Ti2MoAu (space group Fm-3m) / PBEsol / bulk elastic modulus 185 GPa
Sr<sub>3</sub>CaIrO<sub>6</sub> (space group R-3c, no. 167), substitutional N impurity at the O site (N<sub>O</sub>), 1 of 24 replaced / HSE06 (remark: doubtful: it includes the strain energy of another functional's geometry) / ΔE<sub>sub</sub> 3.79 eV
SrRu<sub>2</sub>O<sub>6</sub> (space group P-31m, no. 162), substitutional In impurity at the Ru site (In<sub>Ru</sub>), 16.7% In-doped / LDA (remark: doubtful: the moment doesn't fit the electron count, so bands are partly filled on this k-mesh) / total spin magnetic moment of the cell 0.561 μ_B / largest on-site spin moment 0.226 μ_B
ZrTiSn (space group I4/mmm, no. 139) / PBEsol / unit-cell parameter a 3.955 angstrom / lattice parameter c 15.57 angstrom / volumetric mass density 7.030 g/cm3 / mean nearest-neighbor separation 2.845 angstrom / minimum distance between any two atoms 2.797 angstrom